DFT results

## ZnPbTi4N2 (space group P-6m2, no. 187)
rVV10 results
DOS within ~0.2 eV of E_F: 0.643 states/eV per atom

## ScPt5As (space group P4/mmm, no. 123)
DFT-PBEsol results
DOS within ~0.2 eV of E_F: 0.210 states/eV per atom
VRH shear modulus G: 81.98 GPa
Young's modulus (Voigt–Reuss–Hill average): 218.3 GPa
C11: 308.8 GPa
C12: 176.0 GPa
C13: 167.9 GPa